compound, space group, case, theory, mean atomic volume [Å3/atom]
B3 BeSe, -, -1.2% biaxial strain in the (111) plane, GFN1-xTB (tight binding), 17
NaGaSe2, I-42d, -, PBEsol, 26